DFT results

| Crystal | Space group | Functional | Computed whole band gap of the insulating spin [eV] |
|---|---|---|---|
| Sc7NCl12 | R-3 | r2SCAN | 0.32 |